DFT results

| formula | symmetry | case | functional | result | measured |
|---|---|---|---|---|---|
| mercuric tungstate | I4$_1$/a | - | HSE06 | density 9.421 g/cm³; mean distance to the nearest neighbour 1.890 Å; lattice constant a 5.303 Å; lattice constant c 11.24 Å; mean distance from the Hg site to its 8 nearest neighbours 2.477 Å | HgWO4 (monoclinic, C2/c): density 9.212 g/cm³ |
| TaW2N3 | R32 | - | r2SCAN | density 15.67 g/cm³; mean distance to the nearest neighbour 2.203 Å; lattice constant a 5.008 Å; lattice constant c 8.643 Å; mean distance from W to its 6 nearest neighbours 2.205 Å; mean distance from Ta to its 6 nearest neighbours 2.204 Å | - |
| C$_3$TaTiW | P$\bar{6}$ | - | r2SCAN | density 11.38 g/cm³; mean distance to the nearest neighbour 2.204 Å; lattice constant a 5.184 Å; lattice constant c 2.815 Å; mean distance from the Ta site to its 6 nearest neighbours 2.245 Å | - |
| Al6NP5 | Pmm2 | - | r2SCAN | density 2.473 g/cm³; mean distance to the nearest neighbour 2.213 Å; lattice constant a 3.739 Å; lattice constant b 11.35 Å; lattice constant c 5.234 Å; mean distance from the Al site to its first shell of neighbours 2.273 Å | - |
| NiWZr$_2$ | P4/mmm | - | r2SCAN | density 10.03 g/cm³; mean distance to the nearest neighbour 2.832 Å; lattice constant a 3.300 Å; lattice constant c 6.460 Å; mean distance from the Zr site to its 14 nearest neighbours 3.026 Å | - |
| Ga$_2$RhZn$_3$ | Immm | - | r2SCAN | density 7.635 g/cm³; mean distance to the nearest neighbour 2.567 Å; lattice constant a 2.777 Å; lattice constant b 4.175 Å; lattice constant c 16.45 Å; mean distance from the Zn site to its first shell of neighbours 3.056 Å | - |
| barium metatantalate | P4/mmm | - | PBEsol | density 7.808 g/cm³; mean distance to the nearest neighbour 2.064 Å; lattice constant a 3.964 Å; lattice constant c 8.056 Å; mean distance from the Ba site to its 12 nearest neighbours 2.785 Å | BaTa2O6 (hexagonal, P6/mmm): density 7.65 g/cm³ (experimental density) |
| B2 CoFe | Pm$\bar{3}$m | under biaxial strain of -2.4% in the (110) plane | r2SCAN | density 8.633 g/cm³; mean distance to the nearest neighbour 2.399 Å; shortest distance from Co to its first shell of neighbours 2.399 Å; longest distance from Co to its first shell of neighbours 2.462 Å; strain normal to the (110) plane 1.413 % | unstrained CoFe (wairauite, Pm-3m): density 8.2 g/cm³ |
| Al$_2$RuW | Cmcm | - | PBEsol | density 9.847 g/cm³; mean distance to the nearest neighbour 2.645 Å; lattice constant a 5.961 Å; lattice constant b 8.940 Å; lattice constant c 4.289 Å; mean distance from the Al site to its 12 nearest neighbours 2.740 Å | - |
| LaNbO$_6$Sr$_2$ | C2/m | - | HSE06 | density 5.537 g/cm³; mean distance to the nearest neighbour 2.135 Å; lattice constant a 10.18 Å; lattice constant b 5.965 Å; lattice constant c 5.996 Å; β of the conventional cell 124.1 ° | - |
| Al$_2$Ni | P$\bar{6}$2m | - | r2SCAN | density 4.758 g/cm³; mean distance to the nearest neighbour 2.485 Å; lattice constant a 6.887 Å; lattice constant c 2.871 Å; mean distance from the Ni site to its 11 nearest neighbours 2.592 Å | - |
| AgPt$_4$Sr | F$\bar{4}$3m | - | r2SCAN | density 14.59 g/cm³; mean distance to the nearest neighbour 2.848 Å; lattice constant a 7.630 Å; mean distance from Pt to its 6 nearest neighbours 2.698 Å | - |
| Cd$_2$MgO$_3$ | P3m1 | - | r2SCAN | density 5.535 g/cm³; mean distance to the nearest neighbour 2.082 Å; lattice constant a 3.440 Å; lattice constant c 8.700 Å; mean distance from the Cd site to its 4 nearest neighbours 2.186 Å | - |
| LiOsCl6 | P-1 | - | PBEsol | density 3.926 g/cm³; mean distance to the nearest neighbour 2.326 Å; lattice constant a 6.028 Å; lattice constant b 6.048 Å; lattice constant c 6.478 Å; mean distance from the Os site to its 6 nearest neighbours 2.296 Å | - |
| hafnium(IV) sulfide | R$\bar{3}$m | - | r²SCAN+D3(BJ) | density 5.876 g/cm³; mean distance to the nearest neighbour 2.541 Å; lattice constant a 3.633 Å; lattice constant c 17.99 Å; shortest distance from Hf to another atom 2.541 Å | HfS2 (P-3m1): density 6.03 g/cm³ |
| N$_2$NbV | Pmm2 | 1/1 SL | PBEsol | density 7.473 g/cm³; mean distance to the nearest neighbour 2.113 Å; lattice constant a 2.750 Å; lattice constant b 2.838 Å; lattice constant c 4.894 Å; mean distance from Nb to its 6 nearest neighbours 2.168 Å | - |